DFT results

B2 CdAu | r²SCAN | bulk modulus K 107 GPa
GaZn2AsN4 (#82) | HSE | calculated minimum direct energy gap 3.09 eV | density 6.04 g/cc | E_compound − E_competing phases 42 meV per atom
Al15BiAg16Se8S24 (#1), (1-32)-oriented surface | r²SCAN | surface energy σ 0.48 J m⁻²
Nb2MnO6 (#60) | r²SCAN | density 5.32 g/cc | E_compound − E_competing phases -58 meV per atom | cohesion energy 6.44 eV atom⁻¹; vs measured: density = 5.28 g/cm³ (manganocolumbite)
Cu4NiHo (#187), (10-10)-oriented surface, sites: 1 | RPA, on RPBE's structures | ΔE_Cl* (RPA) -2.74 eV | RPA adsorption energy of OH -2.23 eV | RPA relative adsorption energy E_ad(Cl) − E_ad(OH) -0.50 eV
Cu16Zn8Sn7MoS32 (Cm) | r2SCANh | density 4.59 g/cc | E_compound − E_competing phases 26 meV per atom
GaZr2N (#194), (10-11)-oriented surface | r²SCAN | vacuum work function 3.78 eV
Ti8GaN4 (#87), interstitial carbon atom | r²SCAN | change in total magnetic moment of the cell on adding one C atom 0.00 Bohr magnetons